First-principles data

When YHf5Zr10O29Cl [P1] is calculated with SCAN, the mass per unit volume is 7.04 g/cm³. We ran band alignment (HSE06, as a correction to r2SCAN+rVV10) on the (0001) surface of LiSbO3 [R-3] (against: InP) and found that its conduction-band discontinuity with respect to InP (HSE06 hybrid functional, lowest-energy surface) is 0.94 eV, its hole barrier height Φ_h from InP (HSE06, most stable facet) is 2.52 eV and its HSE06 min(CBO, VBO) vs. InP is 0.94 eV.